Simulation summary

Ru in P63/mmc, No. 194, pair of substitutional aluminum (replacing ruthenium) and interstitial oxygen atoms, supercell: 96 sites, separation: 1.75 Å, shared host neighbors: none, Ru neighbors of O: 3
functional: r2SCAN meta-GGA
shortest O-Ru distance: 1.94 Å